Simulation summary

| Crystal | Space group | System | Method | Remark | Result | experimental value |
|---|---|---|---|---|---|---|
| Lu2Y2Hf3O12 | P-1 | - | DFT-PBE | - | total magnetic moment per atom 0.0 μB/atom | - |
| CuCoSCl | I212121 | - | DFT-r2SCAN | - | heat of formation -0.5 eV atom⁻¹ | - |
| Ni3ZnB2 | C2/m | - | DFT-PBE | - | total magnetic moment per atom 0.0 μB/atom | - |
| Rb3MnFeSe4 | Cmm2 | - | DFT-r2SCAN | - | density 3.78 g/cm3; decomposition energy (negative if stable) 18 meV atom⁻¹; E_coh per atom 3.37 eV atom⁻¹ | - |
| HfFeNi2B2 | Cmmm | - | DFT-r2SCAN | - | heat of formation -0.5 eV atom⁻¹ | - |
| Gd2CCl | R-3m | - | DFT-r2SCAN | - | cell volume per atom 20 Å³ per atom | - |
| RaSi7P10 | P1 | spin-paired calculation | DFT-r2SCAN | - | bulk elastic modulus 60 GPa | - |
| D022 NbPd3 | - | - | DFT-r2SCAN | - | density 11.21 g/cm3; E_coh per atom 5.12 eV atom⁻¹; Fermi-level density of states 0.46 per eV per atom | - |
| K2OsO4 | I4/mmm | - | DFT-r2SCAN | - | density 5.53 g/cm3; decomposition energy (negative if stable) 62 meV atom⁻¹; E_coh per atom 4.54 eV atom⁻¹; Fermi-level density of states 0.32 per eV per atom | - |
| W2HI2Br3 | C2/m | - | r2SCAN+U+rVV10 | - | density 5.74 g/cm3; decomposition energy (negative if stable) 83 meV atom⁻¹ | - |
| Cs2CuGaCl6 | Imm2 | - | r2SCAN+rVV10 | - | density 3.94 g/cm3; decomposition energy (negative if stable) 46 meV atom⁻¹; E_coh per atom 3.33 eV atom⁻¹ | - |
| (H3O)Cl·H2O | Pm | - | r2SCAN+rVV10 | - | density 1.46 g/cm3; decomposition energy (negative if stable) 13 meV atom⁻¹; E_coh per atom 3.34 eV atom⁻¹ | HCl(H2O)2 (solid, P21/c): density = 1.46 g/cm³ |
| CrRuF7 | P-1 | - | r2SCAN+U | the magnetic order is undecided | largest atom-resolved magnetic moment 2.23 μB; volume magnetization μ0M 0.11 T; magnetic energy difference ΔE = E_other − EFM (lowest-energy other order) -21 meV per magnetic atom | - |
| BaCa3Cu | Cmcm | - | DFT-PBE | - | heat of formation -0.1 eV atom⁻¹ | - |
| LuAlO3 | R3c | - | DFT-r2SCAN | - | density 8.30 g/cm3; decomposition energy (negative if stable) 60 meV atom⁻¹; E_coh per atom 6.85 eV atom⁻¹ | LuAlO3 (perovskite, Pnma): density = 8.3 g/cm³ (single crystal, Ce-activated) |
| PdF4 | I41md | - | r2SCAN+rVV10 | - | heat of formation -1.4 eV atom⁻¹ | - |